Relaxed structures from a DFT study of these cases:
- a Si vacancy with added 2 H near the interface of Si2N2O on Si(001)
- a Si vacancy near the interface of Si2N2O on Si(001)

They can include metastable forms and reference structures, such as a clean host or a free molecule. Learned potentials proposed many of the starting structures, and made any amorphous part.

A periodic cell (H10N50O25Si160), relaxed in r2SCAN:
245
Lattice="11.5491 0 0 0 11.5491 0 -0.0578 0.2343 28.0609" pbc="T T T"
O 7.356 7.472 0.103
N 11.329 0.23 0.167
N 3.505 3.326 0.36
Si 9.496 3.909 0.72
Si 6.541 11.48 0.669
Si 1.388 0.329 0.886
Si 5.105 3.693 0.922
Si 5.893 7.623 0.867
Si 1.374 7.763 0.913
Si 9.704 0.093 0.983
Si 10.488 7.798 0.994
Si 2.08 4.017 1.141
Si 1.913 9.803 2.034
Si 5.825 1.802 2.102
Si 9.636 5.86 2.083
Si 5.975 9.635 2.1
Si 9.537 2.054 2.249
Si 5.598 5.699 2.188
Si 9.769 9.666 2.25
Si 1.684 2.076 2.409
Si 1.939 5.972 2.365
Si 7.659 5.796 3.448
Si 3.913 9.743 3.378
Si 3.82 1.901 3.482
Si 7.637 1.97 3.59
Si 11.493 5.757 3.594
Si 7.802 9.598 3.573
Si 0.111 9.735 3.61
Si 11.374 2.025 3.739
Si 3.841 5.911 3.693
Si 3.852 3.862 4.869
Si 7.691 3.916 4.897
Si 0.014 7.748 4.906
Si 7.707 7.679 4.919
Si 3.888 7.879 4.915
Si 3.849 11.578 4.885
Si 7.72 11.562 4.912
Si 11.535 0.058 5.01
Si 11.5 3.928 5.045
Si 5.764 3.913 6.249
Si 1.949 3.87 6.272
Si 9.568 3.909 6.333
Si 9.646 7.717 6.29
Si 1.947 7.76 6.272
Si 5.789 7.776 6.302
Si 1.948 11.599 6.297
Si 5.779 11.586 6.258
Si 9.606 11.571 6.334
Si 5.79 1.986 7.61
Si 1.969 5.799 7.616
Si 5.761 5.812 7.641
Si 1.952 1.973 7.656
Si 9.62 1.971 7.668
Si 9.641 5.807 7.687
Si 9.609 9.642 7.672
Si 1.924 9.672 7.654
Si 5.786 9.697 7.664
Si 0.02 1.965 9.013
Si 3.877 1.992 8.997
Si 7.695 1.989 9.006
Si 0.06 5.733 9.009
Si 3.847 5.777 9.024
Si 7.699 5.83 9.001
Si 0.006 9.646 9.018
Si 3.852 9.681 9.021
Si 7.695 9.689 9.038
Si 0.015 7.671 10.315
Si 3.842 7.717 10.334
Si 3.862 0.093 10.364
Si 3.862 3.861 10.437
Si 7.748 3.91 10.372
Si 7.664 7.742 10.357
Si 0.003 11.596 10.363
Si 7.708 11.635 10.378
Si 0.093 3.826 10.464
Si 9.628 7.707 11.639
Si 5.832 3.91 11.727
Si 1.922 7.659 11.679
Si 5.737 7.708 11.711
Si 1.937 11.622 11.728
Si 5.782 11.637 11.726
Si 9.643 11.638 11.73
Si 9.672 3.881 11.769
Si 2.015 3.735 11.945
Si 1.887 9.637 12.922
Si 9.624 9.639 12.946
Si 5.696 9.665 12.983
Si 5.933 2.016 13.096
Si 1.938 5.789 13.128
Si 5.769 5.8 13.121
Si 9.595 5.849 13.073
Si 9.734 1.975 13.177
Si 1.98 1.737 13.421
H 4.742 2.086 13.982
Si 7.664 9.551 14.206
Si 3.742 9.666 14.306
Si -0.004 9.807 14.273
Si 11.511 5.968 14.405
Si 7.818 1.952 14.521
Si 3.859 5.813 14.512
Si 7.689 5.79 14.484
Si 0.009 2.005 14.737
Si 7.622 11.391 15.583
H 3.377 2.887 15.662
Si 3.75 7.809 15.714
Si 7.583 7.775 15.744
Si 11.515 7.991 15.67
Si 3.587 11.495 15.723
Si 7.829 3.899 15.909
Si 0.028 4.181 15.879
Si 11.374 11.465 15.95
Si 3.784 4.201 16.241
Si 5.712 10.823 16.788
Si 9.543 8.225 16.919
Si 1.827 7.901 17.096
Si 5.607 8.226 17.051
Si 5.9 3.713 17.244
Si 1.764 11.12 17.245
Si 9.311 11.121 17.169
Si 9.746 4.422 17.335
Si 1.788 4.73 17.394
O 9.276 1.021 17.994
N 1.88 9.473 17.99
N 1.64 6.372 18.07
N 9.078 9.594 18.059
N 6.069 2.239 18.272
H 10.074 3.356 18.306
O 5.296 7.299 18.421
O 1.483 3.552 18.52
Si 9.754 6.592 18.481
N 1.918 0.688 18.583
N 6.32 4.735 18.637
Si 6.12 0.532 18.696
N 8.239 7.158 19.102
Si 1.714 2.23 19.416
Si 5.489 6.013 19.421
Si 8.834 1.475 19.476
Si 6.636 3.3 19.516
Si 8.273 8.855 19.48
N 4.838 11.229 19.586
Si 3.297 0.364 19.694
Si 1.081 6.599 19.719
N 10.984 7.068 19.677
Si 1.63 9.486 19.695
N 7.476 0.494 19.851
H 7.903 6.68 19.933
O 6.788 9.4 19.913
N 3.36 2.07 19.957
N 8.233 3.033 19.97
N 4.092 5.163 19.99
O 0.049 9.684 20.032
O 10.107 1.184 20.439
N 2.079 7.947 20.361
N 2.497 10.663 20.605
Si 4.103 3.433 20.655
Si 10.815 8.435 20.733
Si 5.49 10.032 20.733
O 5.697 3.152 20.849
N 1.319 5.34 20.797
O 6.25 6.505 20.833
N 0.796 2.503 20.938
N 9.194 8.807 20.95
Si 2.984 5.493 21.241
N 4.708 8.614 21.432
Si 7.479 0.353 21.574
Si 10.833 2.08 21.587
Si 8.424 3.283 21.684
O 10.036 3.511 21.788
Si 1.325 3.919 21.786
Si 3.06 8.151 21.818
N 3.043 3.897 21.869
N 6.011 11.154 21.972
H 7.684 4.457 22.125
Si 5.887 7.476 22.112
O -0.043 8.234 22.194
Si 2.408 10.8 22.282
N 8.694 10.996 22.334
N 8.023 1.786 22.48
N 3.044 6.599 22.52
Si 8.659 9.313 22.491
O 3.6 0.201 22.722
N 7.141 8.503 22.757
O 1.058 11.435 22.849
N 2.582 9.283 22.996
Si 5.124 0.338 23.211
N 10.736 1.436 23.212
Si 9.119 0.732 23.405
N 5.162 2.049 23.378
H 6.039 2.55 23.408
N 0.796 4.272 23.439
N 5.37 6.401 23.467
H 6.75 8.851 23.634
Si 11.085 8.095 23.754
Si 0.798 1.102 23.889
O 7.937 6.08 23.858
N 10.526 6.514 23.937
N 9.713 9.139 23.921
N 2.19 2.137 23.957
Si 3.765 5.986 23.991
Si 3.866 2.616 24.297
N 3.489 4.325 24.439
Si 11.309 5.115 24.426
Si 6.519 5.982 24.61
Si 1.883 3.689 24.669
Si 2.187 9.38 24.653
Si 9.2 5.956 24.817
N 5.4 11.363 24.806
N 0.869 8.235 24.852
N 8.509 11.581 24.905
N 9.862 4.366 25.014
H 1.778 10.717 24.965
H 5.213 10.416 25.11
O 6.55 4.481 25.226
Si 9.192 10.05 25.286
N 3.2 6.797 25.408
O 0.556 0.733 25.452
O 3.451 9.309 25.745
O 6.427 7.126 25.775
N 0.663 5.545 25.876
Si 1.504 6.997 25.876
N 4.122 2.079 25.964
Si 5.412 0.976 26.066
N 6.855 1.962 26.146
O 8.067 9.206 26.121
O 8.91 6.697 26.236
N 9.786 1.75 26.327
N 1.631 3.251 26.337
O 10.405 10.503 26.282
Si 8.251 0.991 26.371
Si 9.755 3.445 26.443
Si 10.971 0.489 26.544
Si 6.87 3.631 26.597
Si 7.694 7.715 26.604
Si 3.548 7.951 26.652
Si 2.939 2.435 27.141
Si 0.795 4.429 27.259
N 8.364 3.891 27.367
N 1.987 7.677 27.394
O 5.448 11.653 27.453
O 5.775 4.242 27.576
H 10.032 8.171 27.641
N 10.785 3.989 27.693
O 4.712 8.022 27.738
O 2.405 1.012 27.777
N 8.142 0.288 28.003

A periodic cell (H10N50O25Si160), relaxed in r2SCAN:
245
Lattice="11.5491 0 0 0 11.5491 0 -0.0578 0.2343 28.0609" pbc="T T T"
O 7.354 7.469 0.102
N 11.33 0.233 0.17
N 3.506 3.333 0.358
Si 9.494 3.917 0.722
Si 6.542 11.488 0.675
Si 1.387 0.335 0.891
Si 5.105 3.702 0.923
Si 5.895 7.629 0.869
Si 1.372 7.77 0.91
Si 9.704 0.103 0.986
Si 10.486 7.812 0.99
Si 2.082 4.027 1.138
Si 1.913 9.814 2.032
Si 5.827 1.816 2.105
Si 9.634 5.876 2.08
Si 5.973 9.647 2.098
Si 5.598 5.712 2.193
Si 9.769 9.68 2.249
Si 9.537 2.069 2.25
Si 1.683 2.09 2.408
Si 1.938 5.984 2.362
Si 3.912 9.766 3.374
Si 3.82 1.926 3.482
Si 7.661 5.825 3.451
Si 7.638 1.999 3.591
Si 11.491 5.78 3.591
Si 7.8 9.627 3.567
Si 0.111 9.757 3.606
Si 11.374 2.05 3.738
Si 3.84 5.936 3.692
Si 7.719 0.042 4.909
Si 3.849 0.054 4.88
Si 3.853 3.889 4.867
Si 7.694 3.947 4.898
Si 7.705 7.719 4.916
Si 0.014 7.774 4.901
Si 3.886 7.907 4.911
Si 11.535 0.083 5.004
Si 11.5 3.955 5.042
Si 5.765 3.95 6.247
Si 1.948 0.082 6.29
Si 5.778 0.072 6.252
Si 9.606 0.058 6.328
Si 1.95 3.905 6.268
Si 9.572 3.948 6.334
Si 1.945 7.799 6.266
Si 5.787 7.818 6.296
Si 9.645 7.768 6.282
Si 1.952 2.007 7.647
Si 5.791 2.022 7.604
Si 1.964 5.842 7.604
Si 5.759 5.857 7.632
Si 9.621 2.006 7.662
Si 9.624 5.863 7.671
Si 1.925 9.711 7.652
Si 5.786 9.739 7.662
Si 9.626 9.689 7.676
Si 0.022 2.018 9.005
Si 3.877 2.037 8.988
Si 7.696 2.015 8.999
Si 0.04 5.829 8.977
Si 3.844 5.839 9.008
Si 7.691 5.859 9
Si 0.024 9.726 9.036
Si 3.85 9.733 9.02
Si 7.704 9.711 9.023
Si 0.025 7.75 10.319
Si 3.844 7.774 10.331
Si 0.055 0.135 10.404
Si 3.874 0.147 10.368
Si 7.738 0.1 10.355
Si 0.019 3.925 10.392
Si 3.848 3.924 10.402
Si 7.719 3.931 10.37
Si 7.666 7.771 10.353
Si 9.633 7.735 11.633
Si 9.66 0.11 11.728
Si 5.798 3.915 11.726
Si 5.739 7.72 11.707
Si 1.933 7.818 11.69
Si 5.817 11.629 11.693
Si 2.002 0.261 11.806
Si 9.643 3.899 11.763
Si 1.928 3.969 11.814
Si 9.648 9.658 12.949
Si 5.727 9.673 12.98
Si 1.931 9.796 12.969
Si 5.892 1.989 13.065
Si 5.75 5.806 13.114
Si 1.928 5.939 13.108
Si 9.586 5.863 13.055
Si 9.689 1.981 13.182
Si 1.88 2.16 13.325
H 4.633 1.985 13.859
Si 7.69 9.522 14.207
Si 3.803 9.69 14.337
Si 0.016 9.841 14.286
Si 11.497 6.003 14.389
Si 7.759 1.919 14.531
Si 3.843 5.79 14.508
Si 7.683 5.755 14.459
Si -0.026 2.075 14.739
H 3.917 1.14 15.587
Si 7.65 11.343 15.596
Si 7.614 7.717 15.73
Si 3.779 7.792 15.722
Si -0.015 8.005 15.669
Si 7.771 3.87 15.902
Si -0.027 4.217 15.873
Si 3.652 3.988 16.012
Si 3.828 11.279 16.042
Si 11.444 11.5 15.951
Si 9.563 8.212 16.916
Si 5.891 10.594 16.948
Si 1.844 7.858 17.101
Si 5.666 8.123 17.058
Si 5.796 3.603 17.18
Si 9.36 11.111 17.168
Si 9.691 4.417 17.326
Si 1.786 4.668 17.343
Si 1.814 11.07 17.29
O 9.266 1.001 17.997
N 1.862 9.419 18.011
N 1.654 6.319 18.056
N 9.095 9.583 18.057
N 6.047 2.145 18.238
H 10.062 3.342 18.273
O 5.306 7.239 18.431
O 1.481 3.509 18.497
Si 9.752 6.574 18.479
N 1.909 0.649 18.615
N 6.231 4.647 18.58
Si 6.141 0.457 18.73
N 8.237 7.153 19.087
Si 1.708 2.203 19.418
Si 5.471 5.943 19.412
Si 8.828 1.452 19.48
Si 6.603 3.233 19.468
Si 8.283 8.845 19.483
N 4.835 11.195 19.612
Si 3.295 0.334 19.72
Si 1.088 6.555 19.707
N 10.991 7.036 19.673
Si 1.628 9.443 19.711
N 7.483 0.465 19.878
N 8.206 3.01 19.945
H 7.876 6.671 19.905
O 6.798 9.374 19.94
N 3.35 2.041 19.969
N 4.077 5.124 20.006
O 0.051 9.655 20.051
O 10.101 1.166 20.439
N 2.08 7.904 20.368
N 2.5 10.62 20.619
Si 4.094 3.401 20.666
Si 10.822 8.398 20.74
O 5.688 3.1 20.824
N 1.315 5.306 20.8
O 6.251 6.444 20.819
Si 5.491 9.995 20.755
N 0.786 2.482 20.939
N 9.203 8.781 20.953
Si 2.976 5.462 21.257
N 4.711 8.569 21.434
Si 7.474 0.326 21.593
Si 10.821 2.068 21.586
Si 8.398 3.261 21.664
O 10.011 3.493 21.771
Si 1.32 3.889 21.792
Si 3.06 8.119 21.824
N 3.037 3.865 21.885
N 6.008 11.121 21.992
H 7.657 4.432 22.109
Si 5.896 7.428 22.097
O -0.039 8.202 22.202
Si 2.404 10.771 22.292
N 8.694 10.971 22.346
N 8.017 1.766 22.481
N 3.035 6.57 22.532
Si 8.662 9.287 22.493
N 7.148 8.462 22.746
O 3.594 11.727 22.73
O 1.053 11.41 22.853
N 2.587 9.254 23.003
Si 5.117 0.318 23.221
N 10.733 1.424 23.21
Si 9.118 0.717 23.408
N 5.155 2.03 23.378
H 6.035 2.527 23.417
N 0.787 4.247 23.443
N 5.371 6.369 23.462
H 6.753 8.794 23.627
Si 11.087 8.079 23.762
Si 0.794 1.083 23.888
O 7.94 6.057 23.862
N 10.526 6.499 23.944
N 9.714 9.122 23.928
N 2.186 2.116 23.964
Si 3.766 5.964 23.998
Si 3.861 2.6 24.299
N 3.481 4.307 24.448
Si 11.308 5.1 24.429
Si 6.519 5.963 24.609
Si 1.876 3.669 24.674
Si 2.191 9.363 24.658
Si 9.2 5.942 24.824
N 5.398 11.354 24.818
N 0.869 8.223 24.861
N 8.509 11.573 24.91
N 9.862 4.353 25.021
H 1.785 10.703 24.962
H 5.228 10.404 25.124
O 6.546 4.464 25.227
Si 9.19 10.039 25.289
N 3.205 6.784 25.414
O 0.55 0.712 25.45
O 6.425 7.111 25.771
O 3.454 9.297 25.75
N 0.667 5.532 25.875
Si 1.508 6.984 25.88
N 4.121 2.073 25.968
Si 5.41 0.97 26.073
O 8.059 9.197 26.117
N 6.854 1.955 26.151
O 8.908 6.689 26.24
N 9.786 1.742 26.331
N 1.624 3.236 26.343
O 10.397 10.493 26.293
Si 8.25 0.985 26.373
Si 10.968 0.479 26.547
Si 9.755 3.436 26.451
Si 6.87 3.624 26.602
Si 7.689 7.705 26.602
Si 3.551 7.94 26.656
Si 2.941 2.434 27.145
Si 0.793 4.421 27.261
N 8.363 3.886 27.372
N 1.99 7.668 27.397
O 5.445 11.654 27.464
O 5.779 4.248 27.579
H 10.027 8.183 27.638
N 10.783 3.988 27.699
O 4.714 8.018 27.74
O 2.412 1.011 27.787
N 8.141 0.29 28.009

A periodic cell (H10N50O25Si160), relaxed in r2SCAN:
245
Lattice="11.5491 0 0 0 11.5491 0 -0.0578 0.2343 28.0609" pbc="T T T"
O 7.358 7.471 0.11
N 11.322 0.233 0.173
N 3.497 3.335 0.359
Si 9.488 3.912 0.716
Si 6.534 11.484 0.672
Si 1.377 0.335 0.894
Si 5.097 3.7 0.918
Si 5.892 7.629 0.866
Si 1.362 7.768 0.909
Si 9.696 0.1 0.984
Si 10.475 7.81 0.988
Si 2.071 4.025 1.139
Si 1.894 9.811 2.036
Si 5.81 1.811 2.1
Si 9.617 5.872 2.072
Si 5.957 9.646 2.093
Si 9.52 2.066 2.247
Si 5.579 5.709 2.181
Si 9.752 9.676 2.246
Si 1.667 2.09 2.41
Si 1.916 5.982 2.365
Si 7.637 5.815 3.434
Si 3.894 9.761 3.371
Si 3.803 1.921 3.479
Si 7.618 1.994 3.584
Si 11.465 5.778 3.593
Si 7.78 9.623 3.56
Si 0.087 9.753 3.609
Si 11.353 2.047 3.737
Si 3.822 5.931 3.686
Si 3.823 0.049 4.877
Si 3.827 3.884 4.863
Si 7.663 3.943 4.886
Si 7.671 7.706 4.893
Si 11.528 7.771 4.907
Si 3.862 7.901 4.906
Si 7.69 11.586 4.9
Si 11.504 0.081 5.005
Si 11.468 3.952 5.044
Si 5.752 0.066 6.247
Si 5.738 3.945 6.241
Si 1.919 0.076 6.285
Si 9.567 0.053 6.324
Si 1.922 3.901 6.263
Si 9.53 3.945 6.326
Si 1.92 7.791 6.259
Si 5.765 7.809 6.288
Si 9.588 7.757 6.271
Si 1.912 2.002 7.639
Si 5.754 2.016 7.597
Si 1.936 5.835 7.6
Si 5.732 5.851 7.626
Si 1.893 9.702 7.643
Si 9.567 2.004 7.654
Si 9.581 5.857 7.666
Si 5.757 9.729 7.653
Si 9.558 9.676 7.661
Si 3.84 2.03 8.977
Si 7.643 2.02 9.011
Si 11.515 2.006 8.978
Si -0.001 5.818 8.957
Si 3.822 5.833 9.002
Si 7.652 5.859 9.01
Si 3.826 9.717 9.007
Si 7.649 9.73 9.047
Si 11.508 9.675 8.985
Si 3.82 0.133 10.345
Si 0.005 7.726 10.314
Si 3.823 7.764 10.329
Si 11.49 11.622 10.308
Si 7.656 0.135 10.406
Si -0.022 3.92 10.36
Si 3.809 3.915 10.393
Si 7.681 3.927 10.393
Si 7.646 7.778 10.355
Si 1.86 0.131 11.646
Si 9.617 7.732 11.631
Si 9.611 0.106 11.726
Si 5.722 7.747 11.704
Si 1.918 7.762 11.694
Si 5.699 0.139 11.774
Si 1.87 3.929 11.763
Si 5.735 3.944 11.759
Si 9.62 3.897 11.761
Si 9.63 9.655 12.948
Si 1.903 9.753 12.944
Si 5.702 9.691 12.996
Si 1.819 1.985 13.105
Si 5.925 2.072 13.126
Si 1.935 5.873 13.113
Si 5.752 5.85 13.124
Si 9.589 5.863 13.056
Si 9.71 1.981 13.178
H 3.144 1.931 13.775
Si 7.677 9.54 14.211
Si 3.772 9.71 14.333
Si 0.006 9.826 14.281
Si 11.507 5.99 14.387
Si 3.863 5.809 14.524
Si 7.694 5.772 14.463
Si 7.79 1.942 14.556
Si 0.027 2.049 14.705
H 3.927 1.158 15.548
Si 7.665 11.356 15.607
Si 7.613 7.736 15.735
Si 3.78 7.816 15.718
Si -0.009 7.996 15.666
Si 7.828 3.899 15.916
Si 0.039 4.199 15.86
Si 11.463 11.493 15.942
Si 3.833 11.304 16.026
Si 3.846 4.112 16.134
Si 9.571 8.219 16.913
Si 5.894 10.629 16.952
Si 1.856 7.861 17.099
Si 5.669 8.144 17.068
Si 5.892 3.693 17.234
Si 9.383 11.119 17.172
Si 9.758 4.42 17.318
Si 1.841 4.663 17.337
Si 1.829 11.077 17.289
O 9.3 1.004 18.009
N 1.878 9.425 18.008
N 1.681 6.319 18.05
N 9.115 9.589 18.058
N 6.093 2.193 18.263
H 10.086 3.348 18.282
O 5.331 7.253 18.442
O 1.514 3.516 18.495
Si 9.78 6.58 18.472
N 1.93 0.656 18.616
N 6.341 4.691 18.648
Si 6.164 0.496 18.737
N 8.266 7.155 19.09
Si 1.737 2.21 19.418
Si 5.518 5.966 19.436
Si 8.863 1.452 19.494
Si 6.657 3.254 19.511
Si 8.305 8.847 19.485
N 4.862 11.212 19.616
Si 3.319 0.341 19.72
Si 1.115 6.558 19.701
N 11.019 7.042 19.666
Si 1.647 9.448 19.709
N 7.508 0.475 19.884
H 7.917 6.672 19.912
O 6.821 9.382 19.942
N 3.38 2.049 19.968
N 8.258 3.009 19.975
N 4.122 5.13 20.012
O 0.071 9.659 20.056
N 2.104 7.91 20.364
O 10.136 1.158 20.453
N 2.521 10.626 20.615
Si 4.129 3.405 20.672
Si 10.842 8.399 20.739
N 1.346 5.309 20.792
O 6.282 6.475 20.844
Si 5.516 10.008 20.756
N 0.815 2.486 20.939
O 5.721 3.105 20.851
N 9.223 8.78 20.957
Si 3.007 5.466 21.253
N 4.73 8.587 21.443
Si 7.499 0.335 21.6
Si 10.856 2.062 21.596
Si 8.442 3.263 21.689
O 10.054 3.491 21.794
Si 1.346 3.897 21.79
Si 3.079 8.126 21.823
N 3.064 3.87 21.885
N 6.033 11.132 21.997
H 7.702 4.438 22.128
Si 5.912 7.451 22.117
O -0.021 8.196 22.202
Si 2.423 10.776 22.288
N 8.72 10.976 22.346
N 8.043 1.77 22.498
N 3.054 6.576 22.529
Si 8.682 9.293 22.495
O 3.614 11.733 22.719
N 7.164 8.481 22.762
O 1.075 11.416 22.854
N 2.599 9.259 23.002
Si 5.133 0.322 23.222
N 10.757 1.42 23.222
Si 9.141 0.715 23.416
N 5.173 2.033 23.392
H 6.051 2.534 23.421
N 0.807 4.256 23.441
N 5.381 6.386 23.474
H 6.77 8.836 23.635
Si 11.098 8.074 23.76
Si 0.814 1.081 23.898
O 7.946 6.061 23.87
N 10.532 6.496 23.941
N 9.731 9.123 23.928
N 2.201 2.119 23.966
Si 3.775 5.971 24.001
Si 3.875 2.605 24.305
Si 11.316 5.098 24.424
N 3.495 4.312 24.451
Si 6.526 5.963 24.617
Si 1.889 3.672 24.673
Si 2.194 9.363 24.655
Si 9.209 5.941 24.827
N 5.397 11.349 24.819
N 0.877 8.22 24.859
N 8.517 11.563 24.91
N 9.87 4.349 25.016
H 1.783 10.699 24.963
H 5.205 10.403 25.124
O 6.547 4.459 25.222
Si 9.202 10.033 25.29
N 3.208 6.784 25.417
O 0.564 0.715 25.462
O 3.455 9.299 25.749
O 6.434 7.1 25.788
N 0.665 5.535 25.878
Si 1.51 6.983 25.881
N 4.123 2.073 25.975
Si 5.409 0.966 26.072
N 6.854 1.948 26.148
O 8.072 9.188 26.119
O 8.919 6.682 26.246
N 9.786 1.737 26.327
N 1.625 3.238 26.34
O 10.409 10.489 26.293
Si 8.25 0.978 26.37
Si 9.755 3.431 26.445
Si 10.972 0.478 26.548
Si 6.868 3.617 26.597
Si 7.7 7.699 26.611
Si 3.55 7.943 26.656
Si 2.936 2.433 27.147
Si 0.79 4.421 27.258
N 8.362 3.882 27.363
N 1.989 7.669 27.399
O 5.439 11.648 27.461
O 5.776 4.237 27.575
H 10.019 8.188 27.636
N 10.781 3.981 27.696
O 4.718 8.024 27.735
O 2.404 1.012 27.793
N 8.135 0.285 28.007

A periodic cell (H10N50O25Si160, charge +1, net moment 1 μB), relaxed in r2SCAN:
245
Lattice="11.5491 0 0 0 11.5491 0 -0.0578 0.2343 28.0609" pbc="T T T"
O 7.36 7.466 0.112
N 11.326 0.236 0.177
N 3.501 3.331 0.363
Si 9.49 3.913 0.718
Si 6.538 11.482 0.674
Si 1.384 0.333 0.894
Si 5.102 3.7 0.917
Si 5.895 7.626 0.871
Si 1.368 7.768 0.913
Si 9.7 0.099 0.989
Si 10.483 7.805 0.987
Si 2.077 4.023 1.143
Si 1.904 9.808 2.034
Si 5.818 1.809 2.097
Si 9.626 5.869 2.073
Si 5.966 9.642 2.095
Si 9.528 2.064 2.247
Si 5.589 5.704 2.183
Si 9.76 9.671 2.245
Si 1.677 2.084 2.41
Si 1.93 5.98 2.363
Si 7.648 5.808 3.434
Si 3.904 9.754 3.369
Si 3.814 1.913 3.476
Si 7.627 1.986 3.582
Si 11.479 5.767 3.584
Si 7.791 9.614 3.56
Si 0.099 9.744 3.605
Si 11.364 2.037 3.734
Si 3.833 5.923 3.686
Si 3.838 0.041 4.874
Si 3.842 3.874 4.859
Si 7.678 3.933 4.884
Si 7.686 7.696 4.894
Si -0.005 7.757 4.894
Si 3.876 7.893 4.902
Si 7.706 11.577 4.898
Si 11.52 0.07 5
Si 11.486 3.942 5.035
Si 5.767 0.054 6.242
Si 5.752 3.933 6.236
Si 1.934 0.065 6.28
Si 1.937 3.888 6.256
Si 9.551 3.929 6.317
Si 9.613 7.738 6.261
Si 1.932 7.777 6.251
Si 5.778 7.796 6.283
Si 9.586 11.589 6.318
Si 1.933 1.99 7.633
Si 5.776 2.004 7.591
Si 9.595 1.991 7.646
Si 1.95 5.822 7.591
Si 5.747 5.837 7.621
Si 1.907 9.687 7.633
Si 5.775 9.715 7.645
Si 9.587 9.655 7.645
Si 9.599 5.838 7.657
Si -0.006 1.997 8.977
Si 3.86 2.016 8.97
Si 7.674 2.003 8.992
Si 0.017 5.799 8.95
Si 3.832 5.813 8.994
Si 7.672 5.829 8.997
Si -0.018 9.671 8.983
Si 3.839 9.7 8.994
Si 7.682 9.697 9.019
Si 3.854 0.113 10.33
Si 0.01 7.712 10.296
Si 3.835 7.746 10.315
Si 7.664 7.749 10.337
Si -0.018 11.62 10.317
Si 7.707 0.094 10.355
Si 0.007 3.904 10.368
Si 3.833 3.898 10.39
Si 7.691 3.905 10.383
Si 9.627 7.719 11.623
Si 1.915 0.145 11.665
Si 9.638 0.104 11.712
Si 5.761 3.889 11.746
Si 9.635 3.893 11.748
Si 1.921 7.745 11.67
Si 5.738 7.692 11.682
Si 5.776 11.637 11.692
Si 1.911 3.905 11.785
Si 1.881 9.736 12.917
Si 5.757 9.652 12.934
Si 9.646 9.652 12.927
Si 1.797 1.976 13.138
Si 5.863 1.971 13.115
Si 5.753 5.797 13.115
Si 1.917 5.87 13.106
Si 9.586 5.855 13.051
Si 9.704 1.984 13.167
H 4.658 1.928 14.002
Si 7.695 9.531 14.198
Si 3.796 9.675 14.222
Si 0.005 9.829 14.281
Si 11.496 5.99 14.39
Si 7.78 1.947 14.512
Si 3.842 5.825 14.501
Si 7.685 5.763 14.465
Si 0.005 2.062 14.702
H 3.367 2.886 15.618
Si 7.708 11.373 15.563
Si 7.628 7.741 15.721
Si 3.763 7.833 15.743
Si -0.027 8 15.663
Si 7.826 3.885 15.911
Si 0.027 4.209 15.871
Si 11.439 11.512 15.926
Si 3.84 10.972 16.094
Si 3.781 4.188 16.239
Si 9.564 8.224 16.927
Si 5.984 10.663 16.955
Si 1.813 7.889 17.113
Si 5.675 8.146 17.069
Si 9.378 11.126 17.183
Si 5.905 3.683 17.255
Si 9.745 4.422 17.333
Si 1.752 11.101 17.315
Si 1.786 4.72 17.399
O 9.285 1.01 18.013
N 1.841 9.453 18.019
N 1.646 6.363 18.079
N 9.1 9.598 18.06
N 6.087 2.2 18.277
H 10.084 3.349 18.291
O 5.318 7.244 18.421
O 1.481 3.537 18.517
Si 9.768 6.589 18.491
N 1.925 0.684 18.606
N 6.329 4.701 18.647
Si 6.161 0.512 18.764
N 8.248 7.168 19.092
Si 1.721 2.233 19.439
Si 5.508 5.974 19.447
Si 8.86 1.464 19.504
Si 6.653 3.268 19.527
Si 8.29 8.859 19.496
N 4.849 11.222 19.608
Si 3.31 0.36 19.727
Si 1.091 6.588 19.738
N 10.994 7.058 19.69
Si 1.626 9.47 19.733
N 7.505 0.486 19.895
H 7.897 6.688 19.916
O 6.8 9.395 19.926
N 3.371 2.068 19.963
N 8.252 3.021 19.982
N 4.108 5.143 20.009
O 0.047 9.676 20.058
N 2.088 7.935 20.378
O 10.136 1.171 20.454
N 2.501 10.654 20.618
Si 4.119 3.419 20.679
N 1.335 5.323 20.803
O 6.272 6.491 20.842
Si 10.819 8.42 20.757
Si 5.506 10.018 20.764
O 5.712 3.124 20.856
N 0.81 2.496 20.953
N 9.199 8.796 20.966
Si 2.998 5.48 21.259
N 4.72 8.596 21.439
Si 7.495 0.346 21.614
Si 10.848 2.071 21.609
Si 8.438 3.276 21.702
O 10.05 3.503 21.796
Si 1.337 3.909 21.808
Si 3.072 8.141 21.838
N 3.055 3.885 21.887
N 6.023 11.147 21.993
H 7.695 4.452 22.132
Si 5.901 7.46 22.127
O -0.033 8.222 22.21
Si 2.416 10.795 22.298
N 8.715 10.988 22.355
N 8.04 1.781 22.504
N 3.05 6.589 22.533
Si 8.669 9.305 22.512
O 3.61 0.21 22.7
N 7.147 8.499 22.766
O 1.067 11.43 22.862
N 2.599 9.279 23.01
Si 5.125 0.34 23.223
N 10.75 1.431 23.23
Si 9.137 0.725 23.431
N 5.167 2.05 23.388
N 0.802 4.265 23.448
H 6.049 2.541 23.455
N 5.377 6.39 23.473
H 6.754 8.843 23.645
Si 11.092 8.087 23.772
Si 0.811 1.095 23.909
O 7.943 6.074 23.863
N 10.531 6.507 23.944
N 9.72 9.13 23.938
N 2.197 2.133 23.968
Si 3.773 5.979 24.008
Si 3.872 2.615 24.313
Si 11.313 5.109 24.433
N 3.491 4.322 24.453
Si 6.526 5.971 24.618
Si 1.886 3.685 24.685
Si 2.193 9.376 24.668
Si 9.204 5.949 24.824
N 5.389 11.359 24.815
N 0.877 8.231 24.863
N 8.51 11.571 24.918
N 9.866 4.358 25.016
H 1.786 10.715 24.971
H 5.208 10.411 25.118
O 6.552 4.466 25.22
Si 9.195 10.041 25.303
N 3.208 6.797 25.417
O 0.564 0.723 25.468
O 6.43 7.112 25.784
O 3.456 9.308 25.756
N 0.672 5.537 25.878
Si 1.511 6.99 25.885
N 4.124 2.078 25.977
Si 5.409 0.971 26.077
N 6.853 1.955 26.149
O 8.066 9.197 26.128
O 8.914 6.689 26.243
N 9.787 1.744 26.327
N 1.627 3.242 26.347
O 10.408 10.497 26.295
Si 8.25 0.987 26.38
Si 9.755 3.439 26.446
Si 10.972 0.485 26.555
Si 6.868 3.624 26.599
Si 7.696 7.705 26.614
Si 3.553 7.951 26.662
Si 2.938 2.433 27.152
Si 0.792 4.424 27.266
N 8.362 3.886 27.366
N 1.991 7.674 27.401
O 5.444 11.646 27.459
O 5.772 4.245 27.571
H 10.031 8.179 27.634
N 10.781 3.989 27.696
O 4.72 8.025 27.739
O 2.408 1.009 27.789
N 8.139 0.289 28.011
